Computed values

| Crystal | Symmetry | System | Theory | Remark | Result |
|---|---|---|---|---|---|
| N diffusion along the Σ3 (110) twist grain boundary in bcc Mo | - | - | GGA-PBEsol | the same calculation in r2SCAN missed its lab check | energy of the substitutional N above the most stable state of N there 1.71 eV; energy of the interstitial N above the most stable state of N there 0.00 eV |
| Ti_6 on clean rutile TiO$_2$(110) | - | most favorable stacked or standing-up configuration | r2SCAN+rVV10 | depends on the slab's thickness | shortest Ti-Ti distance within the cluster 2.57 Å; shortest distance to a surface O atom 1.84 Å; net Bader charge on the cluster 5.12 e; net Hirshfeld spin moment on the cluster 3.3 μB; adhesion energy against the free cluster frozen in this shape (positive if bound) 18.00 eV |
| amorphous indium-zinc oxide (1:2 In:Zn) | - | Zn atom (with a share of the trapped electrons; neighbours O at 1.92, 1.98 and 2.34 Å; nearest metal Zn at 2.51 Å; 1.62 Å from the defect) at an O vacancy (charge 0; the missing O was bonded to 2 In and 2 Zn; nearest metals Zn at 1.5 Å, Zn at 1.6 Å, In at 2.3 Å, In at 2.6 Å and Zn at 2.9 Å) | r²SCAN | such values missed their lab check; a learned potential made the glass | quadrupole coupling C_Q of ⁶⁷Zn 32.3 MHz; field-gradient asymmetry η 0.36 |
| titanium nitride | Fm-3m | cleavage through a sheet of interstitial H in the (100) plane, H coverage 2.79 nm⁻², i.e. 1 per 4 surface primitive cells, neutral supercell, 2.12 Å interplanar spacing at the cut, both fracture faces terminated by Ti and N | r²SCAN | - | rigid separation energy (at a rigid opening of 2.2 Å) 2.859 J/m²; rigid separation energy (rigidly separated, far apart) 3.191 J/m² |
| amorphous indium-gallium oxide (3:1 In:Ga) | - | H atom (of a hydroxyl; nearest O at 0.978 and 2.44 Å; its O has Ga at 1.94 Å (which has 4 O), In at 2.29 Å (5 O), In at 2.35 Å (6 O)) at interstitial H (charge +1; as a hydroxyl; nearest metals Ga at 2.4 Å, In at 2.6 Å, In at 2.7 Å, In at 3.4 Å and In at 3.6 Å) | LAK on r2SCAN geometries | such values missed their lab check, which had only other elements; a learned potential made the glass | quadrupole coupling C_Q of ²H 0.266 MHz; field-gradient asymmetry η 0.04 |
| monoclinic hafnium oxide | - | defect pair of hafnium-site lanthanum and hafnium-site niobium (La$_{Hf}$–Nb$_{Hf}$), charge -1, spin 1/2, about C1 symmetry, nucleus: Nb with 7 O at 1.97 to 2.27 Å, part of the defect and with the most spin | PBEsol on HSE06 geometries | transition-metal guests' couplings missed their lab check; the orbital term is left out, and may be large | axial ⁹³Nb hyperfine coupling b (A∥ = a + 2b) -90.1 MHz |
| Al(MeC(NMe)2)I2 adsorbed on Al-terminated Ni$_2$Al$_3$(10-11) | - | Me-amd: N,N'-dimethylacetamidinate | RPBE//rev-vdW-DF2 | the same calculation in rev-vdW-DF2 missed its lab check; an adsorbate has partly split; some starts fell apart, so it may be short-lived | adsorption energy (negative if bound) -0.73 eV; formation energy (against Al(s), CH4(g), NH3(g), HI(g) and H2(g)) 1.49 eV |
| Br-doped CdTe (F-43m, 9.0×10²⁰ cm⁻³, 6.25% of Te sites substituted) | - | neutral dopant repeated periodically, cell clamped at the dopant-free r2SCAN+rVV10 lattice, SO coupling ignored | r²SCAN | not checked against measurements | shift of the valence band edge on doping (aligned at the host's cores) -0.112 eV; spectral weight kept by the valence band edge 92 %; share of the valence band edge on Br 0.9 %; shift of the conduction band edge on doping (aligned at the host's cores) -0.198 eV; spectral weight kept by the conduction band edge 96 %; share of the conduction band edge on Br 1.9 % |
| pristine bixbyite-type In$_2$O$_3$(111) | - | surface O atom (bonded to H and 3 In; 0.1 Å above the adsorbate-free surface's top heavy atom) beside reacted H2S (split into SH (on In) and H (on O)), at a coverage of 0.56/nm² | r2SCAN+rVV10 | other products may be lower | bond length O-H 0.96 Å; shortest bond length O-In 2.28 Å; longest bond length O-In 2.32 Å |
| iridium | Fm-3m | cleavage through a sheet of La on Ir sites in the (111) plane, La at the cleaved surface after relaxation, La areal density 3.91 nm⁻², i.e. 1 per 4 in-plane primitive cells, uncharged cell, interlayer spacing 2.22 Å at the cut | r²SCAN | r2SCAN probably overstates the clean faces' magnetism | work function (of the face with La) 2.2 eV |
| dissociation of CH$_2$CH* into CH$_2$C* and H* on the Si-terminated HfSi(210) surface (lattice parameters b < c < a) | - | - | optB88-vdW//rev-vdW-DF2 | not checked against measurements | reaction energy (each species adsorbed separately) 0.21 eV |
| alpha-alumina | - | interstitial cobalt atom (Co$_{i}$), charge state +1, 2 unpaired electrons, free-carrier scattering neglected, defect concentration 1 × 10²⁰ cm⁻³, directionally averaged | r2SCAN + T-matrix and Boltzmann transport | this method missed its lab check on dopants that give free carriers; the defect's scattering is probably a little low; leaves out scattering by the defect's spin or reorientation | lattice thermal conductivity at 300 K (free paths limited by boundaries to 20 nm) 10.8 W/(m K); lattice thermal conductivity at 300 K (free paths limited by boundaries to 100 nm) 16.9 W/(m K); lattice thermal conductivity at 300 K (free paths limited by boundaries to 1000 nm) 24.8 W/(m K) |
| HZO | Pc | oxygen-site sulfur (S$_{O}$), polar orthorhombic phase, Hf and Zr in alternate (001) planes, charge +3, spin 1/2, on the O site with 2 Hf and 1 Zr at a mean 2.11 Å, about C1 symmetry, nucleus: Hf with 7 O at 2.06 to 2.35 Å and 1 S at 2.97 Å, 2.97 Å from the atom with the most spin | r2SCAN on HSE06 geometries | this charge is never the stable one | net spin on the atom (in its Voronoi cell) 0.001 electrons |
| osmium | P6$_3$/mmc | interstitial nitrogen atom (N$_{i}$), ground-state configuration, N adjacent to 4 Os | r²SCAN | rough, from a coarse k-mesh | relaxation volume 10.6 Å³ |
| β-Ga2O3 | C2/m | Ca on Ga's site, on the Ga site with 6 O neighbours at a mean 2.00 Å, net spin 1 μB at charge 0 and 0 μB at charge -1 | HISS | - | mass-weighted displacement ΔQ between the charge states (0/-1) 2.99 amu^½ Å; largest displacement of an atom between the charge states (0/-1) 0.24 Å |
| diamond-cubic germanium | Fd-3m | defect pair of a substitutional nitrogen impurity and a substitutional silicon impurity (N$_{Ge}$–Si$_{Ge}$), at the measured lattice, charge -1, Cs symmetry, local vibrational mode: the highest of 5, shared by the defect's N and Si | r²SCAN | - | harmonic wavenumber 701 cm-1; harmonic wavenumber (64-site cell, one k-point) 714 cm-1; harmonic wavenumber (³⁰Si in place of ²⁸Si at the defect's Si) 695 cm-1; harmonic wavenumber (¹⁵N in place of ¹⁴N at the defect's N) 683 cm-1 |
| hexagonal La2O3 | P-3m1 | C on La's site, net spin 2 μB at charge -3 and 1 μB at charge -4 | HSE06 | the same atoms are lower as another defect; such barriers missed their lab check, and real ones can be far lower | classical capture barrier from the configuration-coordinate curves (electron capture at charge -3) 0.00 eV; Marcus capture barrier (electron capture at charge -3) 0.00 eV |
| molybdenum disilicide | I4/mmm | cadmium interstitial migration | optB86b-vdW on r2SCAN geometries | not checked against measurements; may not be converged with the cell's size; a lower, disordered structure isn't counted | solution energy at the highest saddle (against bulk Cd) 8.00 eV |
| cation-anion co-doped bulk Al$_{0.67}$Sc$_{0.33}$N in the graphite-like hexagonal phase (sheets held planar, Hf replacing 2.08% of cations and C replacing 2.08% of anions) | - | zero pressure, one Al$_{31}$Sc$_{16}$HfCN$_{47}$ SQS | r2SCAN+rVV10 | - | effective coordination number of Al 4.5; mean bond length of Al 1.981 Å; effective coordination number of Sc 4.8; mean bond length of Sc 2.112 Å; effective coordination number of Hf 4.9; mean bond length of Hf 2.086 Å |
| amorphous multicomponent oxide with In, Ga and Zn cations in a mole ratio of 3:1:1 | - | O atom (bonded to 3 In and 1 Zn; 3.40 Å from the defect) at an O vacancy (charge +2; the missing O was bonded to 2 In and 1 Ga; nearest metals Ga at 2.1 Å, In at 2.2 Å, In at 2.3 Å, In at 3.2 Å and Zn at 3.3 Å) | r²SCAN | such values missed their lab check; a learned potential made the glass; includes a lasting rearrangement of the glass | quadrupole coupling C_Q of ¹⁷O -3.19 MHz; field-gradient asymmetry η 0.75 |
| SiCl$_4$* → SiCl$_3$* + Cl* on Si-terminated C54-TiSi$_2$(111) with preadsorbed C$_6$H$_6$ at 1.7 nm⁻² | - | surface cell area 1.82 nm² | optB88-vdW//rev-vdW-DF2 | the same calculation in rev-vdW-DF2 missed its lab check on clean surfaces' barriers | activation barrier from the adsorbed reactant 0.57 eV; energy of the transition state relative to the gas-phase reactant -0.12 eV |
| P solute atom at the [1-10]-axis Σ3 symmetric tilt CSL boundary on the (112) plane of bcc W | - | 0.74 nm² per solute atom | r²SCAN | only its sign was checked against measurements | Rice-Wang change in the work of separation per solute atom (negative if embrittling) (solute left where the cleavage finds it) -2.89 eV; change in the work of separation per area (solute left where the cleavage finds it) -0.63 J/m² |
| a Si vacancy near the interface of SiO2 on Si0.75Ge0.25(001) strained to Si | - | 3.5 Å into the Si0.75Ge0.25 from interface 1, at a site bonded to 1 Ge + 3 Si, Fermi level at the VBM of Si0.75Ge0.25, against Si | r²SCAN | one site in one model; a nearby site is lower; a lower state of another sort isn't counted; not checked against measurements | formation energy (charge +1) 4.23 eV; formation energy (charge -2) 4.56 eV |
| binding of C$_2$H$_2$O$_4$ to [ReO$_3$(OH)(H$_2$O)] in water to give [ReO$_3$(C$_2$HO$_4$)(H$_2$O)$_2$] | - | ligand, in any protonation state: oxalate | ωB97M-V/SMD//B3LYP-D4 with 12 explicit outer waters plus a DLPNO-CCSD(T) correction found without them | not checked against measurements, and ωB97M-V/SMD's mean absolute error on binding constants is 2.5 log units; a species may have a lower form | log10 of the equilibrium constant at 25 °C 0.5 |
| alpha-quartz SiO$_2$(0001) bearing 9.7 geminal silanol groups per square nanometer | - | surface O atom (bonded to H and Si, and to Ti of the adsorbate; donating an H bond to O; 0.1 Å above the adsorbate-free surface's top heavy atom; one of 2 alike) beside intact adsorbed TiF4, at a coverage of 0.70/nm² | PBEsol ΔSCF on r2SCAN+rVV10 geometries | its lab check passed, but had no case like this | core-level O 1s binding energy (from the vacuum level of the adsorbate-free surface, calibrated to one measured line) 538.69 eV; core-level O 1s binding-energy shift (relative to the substrate's own line) 0.71 eV |
| the gas-phase protolysis Rh(CH2CHCHCH2)Cp + HBr → Rh(CH2CHCHCH2)Br + CpH | - | - | r2SCAN-D4//ωB97X-D3(BJ) | the same calculation in ωB97M-V missed its lab check on activation energies; the saddle lies below the separated products | activation enthalpy at 298 K (from separated reactants, singlet path) 59.7 kJ/mol |
| scandium- and chlorine-doped TiO$_2$ of the α-PbO$_2$ type (1 Sc in place of titanium and 1 Cl in place of oxygen in 16 formula units) | - | stress-free P1 structure, lowest-energy arrangement identified | r2SCAN+rVV10 | not checked against measurements; the α-PbO2-type cell's phonons weren't tested | mean bond length of Ti 1.934 Å; effective coordination number of Ti 5.2; mean bond length of Sc 2.106 Å; effective coordination number of Sc 5.9 |
| V_O with 2 N substituted for 2 adjacent O near the amorphous SiO$_2$/amorphous InGaZnO$_4$ interface (model 2) | - | within non-crystalline InGaZnO$_4$, 6.6 Å from interface no. 1 | HISS | one site in one model; a metastable level in HSE06; the glass itself may hold the carrier; involves a charge at which two N have bonded as N2 or its anion; includes a wider rearrangement of the stack; an unsure charge correction; the same calculation in HSE06 missed its lab check | transition level above valence band of amorphous InGaZnO4 (+5/+4) 2.80 eV; transition level above valence band of amorphous InGaZnO4 (+4/+3) 3.02 eV |
| cubic SrTiO3 (Pm-3m) with Si on 12.5% of the Ti sites (2.1×10²¹ cm⁻³) | - | periodic array of neutral dopants, at the undoped r2SCAN lattice, no spin-orbit coupling | HSE06 on r2SCAN geometries | not checked against measurements | number of free carriers per dopant in the host's bands 0.00; computed band gap of the undoped host 3.307 eV; computed gap between the doped cell's filled and empty bands (at the sampled k-points) 3.209 eV |
| amorphous indium-zinc oxide (5:1 In:Zn) | - | O atom (bonded to 4 In; 2.51 Å from the defect) at interstitial H (charge +1; as a hydroxyl; nearest metals In at 2.6 Å, In at 2.6 Å, In at 2.6 Å, In at 2.8 Å and Zn at 2.8 Å) | r²SCAN | not checked against measurements; a learned potential made the glass; includes a lasting rearrangement of the glass; without the cell's charged background, about 0.2 eV higher per unit of positive charge; with the core hole its sign may differ | initial-state O 1s binding-energy shift (relative to its element's mean in the defect-free film) 0.13 eV; initial-state O 1s binding-energy shift (relative to the same atom without the defect) -0.02 eV |
| reaction Hf(HN(CH3)2)(N(CH3)2)2N* → Hf(N(CH3)2)2N* + HN(CH3)2* on Hf/N-terminated HfN(100) | - | - | harmonic transition-state theory on RPBE//rev-vdW-DF2 | no saddle, and the path may rise further | log10 of the forward rate constant in s⁻¹ (200 °C) 10.3; log10 of the forward rate constant in s⁻¹ (300 °C) 11.0; log10 of the forward rate constant in s⁻¹ (400 °C) 11.4; log10 of the backward rate constant in s⁻¹ (300 °C, per site at unit coverages) 13.1 |
| dissociation of adsorbed HCOOH into adsorbed HCO and adsorbed OH on Ru(0001) bearing 1.3 1,3-cyclohexadiene molecules per nm² | - | 1.59 nm² cell, chd: 1,3-cyclohexadiene | RPBE//rev-vdW-DF2 | an adsorbed state may be short-lived; the search may have missed a lower arrangement of the layer | reverse activation barrier from the separately adsorbed products 0.72 eV |